Crystal & Symmetry & Case & Method & Remark & Result \\
\hline
van der Waals stack of two oppositely oriented HfS$_2$ monolayers in the AbC AcB arrangement & - & at 8 GPa vertical pressure, sites listed from the bottom up, capitals for anions & DFT (LDA) & not checked against measurements & energy of the valence band top measured from the vacuum level above -6.332 eV; conduction band minimum relative to the top vacuum level -5.462 eV \\
SiClI$_2$* dissociation to SiI$_2$* and Cl* on C54-phase TiSi$_2$(131) with mixed Si/Ti termination (indexed with a < b < c) & - & - & r²SCAN+rVV10//rev-vdW-DF2 & not checked against measurements & reaction energy relative to isolated adsorbed species, without coadsorbate interactions -0.43 eV \\
transition state for diffusion of C into the stepped Ir(211) surface & - & between the most favorable on-surface site and the most favorable site in the first 2.15 Å below the surface, 1.4 C atoms/nm² & rev-vdW-DF2 & - & C vib. freq. (fixed host, lower of 2 modes ⊥ to path) 455 1/cm; C vibrational frequency (higher of two transverse modes, frozen lattice) 921 1/cm \\
beta-Si$_3$N$_4$ & - & nearest-neighbor H$_{\mathrm{i}}$–H$_{\mathrm{i}}$ pair, charge -1, spin 1/2, about Cs symmetry, nucleus: Si with 4 N at 1.70 to 1.74 Å, 3.13 Å from the atom with the most spin & PBEsol on HSE06 geometries & this charge is never the stable one & site spin magnetisation (Voronoi-cell integration) 0.031 electrons \\
pristine rhodium (111) substrate & - & surface Rh atom (bonded to 9 Rh, and to N of the adsorbate; 0.2 Å above the adsorbate-free surface's top heavy atom) beside intact adsorbed NMe3, at a coverage of 1.01/nm² & r²SCAN on r²SCAN+rVV10 geometries & - & ground-state q$_{Bader}$(Rh) 0.10 e; Bader charge on Rh in the core-hole state, including the charge of the hole -0.02 e \\
clean a-InGaZnO$_4$ slab & - & B atom (in a molecule with no bond to the surface; bonded to 4 H and B; one of 2 alike) of intact adsorbed B2H6, at a coverage of 0.86/nm² & r²SCAN ΔSCF on r²SCAN+rVV10 geometries & not checked against measurements; one small patch, and a learned potential made the glass; at best metastable, as a reacted form is lower & B 1s core-level shift (CLS) from the line of B with bonds to 4 H and to B in gas-phase B$_2$H$_6$ -0.39 eV; ΔBE_initial-state(B 1s) vs. B bonded to 4 H and B in B$_2$H$_6$(g) 1.06 eV; B 1s final-state shift vs. B with 4 H and one B as nearest neighbors in B$_2$H$_6$ vapor -1.45 eV \\
surface reaction Al(CH$_2$CHCH$_2$)I_ads → Al(CH$_2$CHCH$_2$)_ads + I_ads on IrAl(110), Al/Ir termination & - & - & harmonic transition-state theory on RPBE//rev-vdW-DF2 & DFT didn't follow the whole path & log10 of the forward rate constant in s⁻¹ at 200 °C 8.6; log10 of the forward rate constant in s⁻¹ at 300 °C 9.5; log10 of the forward rate constant in s⁻¹ at 400 °C 10.2; log₁₀(k_−1/s⁻¹), reverse step, per site with θ = 1 for each reacting adsorbate, T = 300 °C 11.4 \\
Si(111) with a full monolayer of H, one bound to each top Si atom & - & C atom (in C2H5; bonded to 2 H and C, and to Si of the surface) of reacted C2H4 (turned into C2H5 (with H from the slab, on Si)), at a coverage of 0.87/nm² & r²SCAN on r²SCAN+rVV10 geometries & other products may be lower & ground-state q$_{Bader}$(C) -0.66 e; Bader charge on C in the core-hole state, including the charge of the hole -1.37 e; increase in the adsorbate's Bader electron population with the core hole (an overestimate of the charge transfer) 0.30 \\
amorphous mixed oxide of indium, gallium and zinc in the atomic proportions 10:1:1 & - & O atom (bonded to 4 In; 3.51 Å from the defect) at interstitial H (charge -1; as H on metal; nearest metals In at 1.9 Å, In at 2.2 Å, In at 2.5 Å, In at 3.4 Å and In at 3.6 Å) & HSE06 on r²SCAN geometries & such values missed their lab check; a learned potential made the glass; usually not the lowest form at this charge; includes a lasting rearrangement of the glass & nuclear quadrupole coupling constant C_Q of ¹⁷O 3.26 MHz \\
gas-phase reaction Ag(iPr-amd) → Ag + iPr-amd & - & iPr-amd: N,N'-diisopropylacetamidinato & a collision-limit estimate on ωB97M(2)//PBE0-D3(BJ) & not checked against measurements & upper bound on log10(k∞/s⁻¹) at 200 °C -6.2; upper bound on log10(k∞/s⁻¹) at 300 °C -2.2; upper bound on log10(k∞/s⁻¹) at 400 °C 0.6 \\
alpha-quartz SiO$_2$ & P3$_2$21, No. 154 & nearest-neighbor Ge$_{\mathrm{Si}}$–F$_{\mathrm{i}}$ pair, charge 0, spin 1/2, about C1 symmetry, nucleus: Ge with 4 O at 1.72 to 1.97 Å and 1 F at 1.82 Å, part of the defect, 1.97 Å from the atom with the most spin & r²SCAN on HSE06 geometries & HSE06, which gave the structure, may spread the hole too far & ⁷³Ge quadrupolar coupling constant -35.4 MHz; site spin magnetisation (Voronoi-cell integration) -0.010 electrons \\
aluminum- and silicon-doped Pca2_1 ZrO$_2$ with the two dopants on 12.5% and 6.25% of the cation sites respectively and 3.12% of the O sites vacant for charge compensation & - & σ = 0, Zr$_{26}$Al$_4$Si$_2$O$_{62}$ SQS (one configuration), monodomain, direction 1 = longest axis, direction 3 = +P defined from the fluorite structure & DFT (PBEsol) & not checked against measurements; the polar phase is strongly distorted & C44 60 GPa; C55 26 GPa; C66 68 GPa \\